Al-on-Zn substitutional defect near the amorphous Al$_{2}$O$_{3}$/amorphous InGaZn$_{4}$O$_{7}$ heterointerface, d = 3.8 Å from interface 2 into a-InGaZn$_{4}$O$_{7}$, local coordination 5 × O by HISS (remark: one site in one model; shallow levels aren't counted) -> charge state stable throughout the band gap of amorphous InGaZn$_{4}$O$_{7}$ 1 e